Computed values

## alpha-SnO [P4/nmm], Ga on Sn's site
HSE06 results
net spin moment (charge +1): 0 μB
net spin moment (charge 0): 1 μB
net spin moment (charge -1): 0 μB